Formula, Case, Method, Remark, E_seg relative to a bulk TaN interstitial site (negative = bound) [eV]
Cu_i at the (10-11) twin boundary in WC-type TaN, "lowest-energy interstitial site, one solute atom per 0.90 nm²", DFT-r2SCAN, not checked against measurements, -2.90